At the ωB97M-V//ωB97X-D3(BJ) level, Mo(CO)⁺ formation via neutral loss of C₆H₆ from Mo(C₆H₆)(CO)⁺ in the gas phase (remark: not checked against measurements) shows an E_diss at 0 K of 2.54 eV. According to ωB97M-V//ωB97X-D3(BJ), the gas-phase dissociation Ta(NtBu)H3⁻ → Ta(NtBu)H2⁻ + H (remark: not checked against measurements; a ground state's spin is unsure) has an E_diss at 0 K of 3.35 eV. At the ωB97M-V//ωB97X-D3(BJ) level, O atom loss from gas-phase Rh(O)H⁻ to give RhH⁻ (remark: not checked against measurements; a ground state's spin is unsure) shows an E_diss at 0 K of 4.48 eV. According to ωB97M-V//ωB97X-D3(BJ), the gas-phase dissociation MoO2Cl2(NHMe2)⁺ (in loosely held pieces) → MoOCl2(NHMe2)⁺ + O (remark: not checked against measurements) has an E_diss at 0 K of 4.01 eV.